Computed values

[PBEsol ΔSCF on r2SCAN+rVV10 geometries] hydroxylated α-cristobalite SiO2(101) (single silanols, 4.9 OH/nm²), Si atom (in C2H6ClSi; bonded to 2 C and Cl, and to O of the surface) of the adsorbed product of the step O-H* + SiMe3Cl → O-SiMe2Cl* + CH4, areal coverage of 0.61 per square nanometer (remark: not checked against measurements; the product may have lower forms): Si 2p3/2 binding energy minus that of Si bonded to 3 C and one Cl in Si(CH3)3Cl gas = 0.81 eV